formula; symmetry; system; method; remark; result; experimental value
(11-20)-oriented TlCdSbBr6 surface; P312; 14.3 Å film; DFT-PBEsol; -; γ_surf 0.13 J/m²; -
PdAl3; Pnma; -; DFT-r2SCAN; -; "lattice parameter along the a axis 6.586 Å; cell parameter along the b axis 7.885 Å; unit-cell edge length c 4.994 Å"; -
pyrite-type PbO2; -; -; DFT-PBEsol; -; enthalpy of formation -0.85 eV atom⁻¹; PbO2 (tetragonal, P42/mnm): formation enthalpy = -277.4 kJ/mol (298 K)
In3Ga2P4Sb; R3m; -; PET-OMAD-S (machine-learned potential); -; bulk modulus B_0 61 GPa; -
Pt4Cu3Al; C2/m; -; EAM (force field); doubtful: it relaxed to a cell whose proportions differ from the given one's by over 8%; minimum optical phonon frequency ω_min at the Γ point (imaginary modes negative) 75.71 cm-1; -
D019 WCo3; P63/mmc; Sn substituting for W, 1 in 6; DFT-r2SCAN; -; "electronic density of states near the Fermi level (within about 0.4 eV) 0.662 states/eV per atom; spin polarization near E_F -17.97 %"; -
TiRh3; P63/mmc; Fe_Rh center, 1 in 18; MACE-MPA-0 (machine-learned potential); -; substitution energy 0.62 eV; -
Sr2IrAuC; P4/mmm; P_C center, 1 in 6; OFR2; -; electronic density of states near the Fermi level (within about 0.4 eV) 0.352 states/eV per atom; -
Ni5SiSeS; Cmcm; -; rev-vdW-DF2; -; "electronic density of states near the Fermi level (within about 0.4 eV) 0.582 states/eV per atom; Ni5SiSe2–Ni5SiS2 mixing energy (I4/mmm endmembers as reference) -0.685 meV per atom"; -
Sr2AgGeSi2; Fmmm; neutral Sr vacancy (next to 2 Ag, 2 Ge and 8 Si), 24-atom cell; DFT-r2SCAN; -; electronic density of states near the Fermi level (within about 0.4 eV) 0.316 states/eV per atom; -
Ti2TaB6; P-31m; V_Ta^0 center, 54-atom cell, from the pure elements; r²SCAN+SOC; doubtful: it includes the strain energy of another functional's geometry; E_f 2.90 eV; -
(1 0 1)-oriented HfTa5Mo4 surface; P4/mmm; 6.3 Å film; DFT-HSE06; -; electronic density of states near the Fermi level (within about 0.2 eV) 0.869 states/eV per atom; -